| crystal | system | functional | remark | thermodynamic charge-state transition energy (+2/+1) measured from the valence band top of 4H-SiC [eV] | +2/+1 charge-transition level with respect to the 4H-SiC CBM, positive below it [eV] | Fermi level above the amorphous SiO2 VBM at which charge states +2 and +1 have equal formation energy [eV] | E_CBM(a-SiO2) − ε(+2/+1) [eV] | thermodynamic charge-state transition energy (+1/0) measured from the valence band top of 4H-SiC [eV] | +1/0 charge-transition level with respect to the 4H-SiC CBM, positive below it [eV] |
|---|---|---|---|---|---|---|---|---|---|
| C_i near the SiO2/4H-SiC(0001) and (000-1) interfaces (structure model 3) | 1.5 Å into the 4H-SiC from interface 1, the Si face, (0001), of 4H-SiC against SiO2, bonded to 2 C + 1 Si at charge +2, bonded to 1 C + 3 Si at charge -2 | HSE06 | one site in one model; the defect moves or rebonds away from this site; its depth differs with its charge; this method missed its lab check | 0.29 | 2.84 | 2.80 | 4.67 | 1.29 | 1.84 |